Computed values

Q: What does r2SCAN+rVV10 give for Ba2ZnBi2 [Ibam]?
A: The band gap pressure coefficient is -26.2 meV/GPa, the calculated V(dE_g/dV) is 0.86 eV, the calculated aV (lowest direct gap) is 1.09 eV and the bulk modulus B is 32.9 GPa.

Q: What does r2SCAN+rVV10 shifted to the HSE06 gap give for Cs2IrBr2F4 [#139]?
A: The long-wavelength index of refraction is 1.79, the high-frequency dielectric constant ε∞ is 3.22, the n at 589 nm is 1.84, the birefringence Δn at long wavelengths is 0.280, the Δn at 589 nm is 0.326 and the direct-transition absorption onset at α = 1 × 10⁴ cm⁻¹ is 4.66 eV.

Task: estimate the DFT (r2SCAN) result for TaNbZn4 [F-43m].
Answer: tantalum 5d density of states at the Fermi energy per eV per tantalum atom 0.68, niobium 4d density of states at the Fermi energy per eV per niobium atom 0.88 and zinc 3d density of states at the Fermi energy per eV per zinc atom 0.015

Task: estimate the DFT (r2SCAN) result for Sc2Co [#139] (remark: metallic, and in good metals electrons carry most of the heat).
Answer: B/G 1.56, longitudinal speed of sound 5.72 km/s, vt 3.36 km/s, average sound speed v_avg 3.72 km/s, Debye temperature (ΘD) 415 K and minimum lattice thermal conductivity κ_min 0.97 W/m·K

Task: estimate the r2SCAN+rVV10 result for C14H8N2O8 [#2].
Answer: energy spacing of the two uppermost valence bands 0.02 eV

Q: What does hybrid DFT (HSE06) give for Ce4B4At5 [#12]?
A: The calculated lowest direct bandgap is 0.43 eV.

Q: What does hybrid DFT (HSE06) give for LiTl2VBr6 [#2]?
A: The calculated E_gap is 2.60 eV.

Q: What does DFT (r2SCAN) give for IrIn5 [#140]?
A: The imaginary dielectric function ε2 (interband only) at 3 eV is 21 and the imaginary dielectric function ε2 (interband only) at 5 eV is 6.8.

Q: What does r2SCAN+U give for CoPuF5 [#15]?
A: The magnitude of the Co spin magnetic moment with spin-orbit coupling is 2.62 μ_B and the magnitude of the Pu spin magnetic moment with spin-orbit coupling is 4.20 μ_B.

Task: estimate the DFT (r2SCAN) result for Sr2Ag3AuSn4 [#115].
Answer: CIELAB lightness L* 71, a* 12, b* (CIELAB color) -4 and C*ab 13

Q: What does DFT (r2SCAN) give for Mg6PdCu [#139]?
A: The optical absorption per unit volume of a small spherical particle in water between 400 and 700 nm is 11 μm²/μm³ and the optical absorption per unit volume of a small spherical particle in water between 700 and 1350 nm is 2.8 μm²/μm³.

Q: What does hybrid DFT (HSE06) give for CeZrMoO6 [#102]?
A: The calculated lowest direct bandgap is 1.52 eV.